Computed values

PBEsol + dilute-defect thermodynamics gives Rh2Si [Pnma] (0.2 at.% excess Si) (remark: the same calculation in r2SCAN missed its lab check on diffusion in compounds) an effective activation energy at 300 °C of diffusion by the Rh vacancy, formation plus migration (along a) of 2.36 eV, an effective activation energy at 300 °C of diffusion by the Si vacancy, formation plus migration (along a) of 6.25 eV, an effective activation energy at 300 °C of diffusion by the Si antisite-vacancy pair, formation plus migration (along a) of 1.76 eV, an effective activation energy at 300 °C of diffusion by the Rh interstitial, formation plus migration (along a) of 5.73 eV and an effective activation energy at 300 °C of diffusion by the Si interstitial, formation plus migration (along a) of 2.94 eV.